{"formula": "Ir3PtNi4Si8", "sg": "Pm", "case": "neutral Ni vacancy (site 2 of 4), 32-atom cell, from the pure elements", "xc": "PET-OMat-S (machine-learned potential)", "defect formation energy [eV]": 2.3}
{"formula": "Ti6N5", "sg": "C2/m", "case": "neutral nitrogen vacancy (site 1 of 3), 33-atom cell, N-rich", "xc": "DFT-LDA", "remark": "doubtful: it includes the strain energy of another functional's geometry", "defect formation energy [eV]": 4.8}
{"formula": "Ti2V3Fe", "sg": "R-3m", "case": "neutral Ti vacancy, 24-atom cell, from the pure elements", "xc": "r2SCAN meta-GGA", "defect formation energy [eV]": 4.9}
{"formula": "Hf2ZrN", "sg": "Pnna", "case": "neutral nitrogen vacancy, 32-atom cell, from the pure elements", "xc": "DFT (PBEsol)", "defect formation energy [eV]": 4.1}